Formula & Case & Theory & Remark & Thermodynamic charge-state transition energy (+1/0) from the top of the silicon valence band [eV] \\
\hline
an O vacancy near the interface of SiO2 on Si(110) & 2.6 Å into the amorphous SiO2 from interface 2, at a site bonded to 2 Si & HISS & one site in one model; one charge is only metastable; the carrier is trapped on other atoms nearby; its rebonding leaves an atom further out short of a bond; the same calculation in HSE06 missed its lab check & -0.82 \\